| formula | symmetry | system | theory | result |
|---|---|---|---|---|
| Hf₂TiSnC₂O₂ | Pm, #6 | superlattice with 2/2 periodicity | r²SCAN | volume 13 Å³/atom |
| CoNiSi₂Ge₂ | P4mm, #99 | superlattice with 1/1 periodicity | GGA-PBE | density of states within about 0.4 eV of the Fermi level 0.235 states/eV per atom |